Simulation summary

We ran HSE06 on CaMg2SeS2 (Immm, #71) (remark: doubtful: it includes the strain energy of another functional's geometry) and found that its energy of mixing from CaMg2S3 and CaMg2Se3 in the Immm structure is 10.23 meV/atom.